crystal & symmetry & functional & result \\
\hline
SrPd2Cd2 & I4/mmm, tetragonal & r2SCAN & share of sunlight that a flat surface absorbs 33 %; plasmonic quality −ε1/ε2 at 633 nm 0.80; reflectance at 633 nm 65 %; transmittance of daylight through a film 10 nm thick 38 % \\
ZrNiP & P6_3/mmc, hexagonal & r2SCAN & spin polarisation of the current, negative for the minority spin 0.0 % \\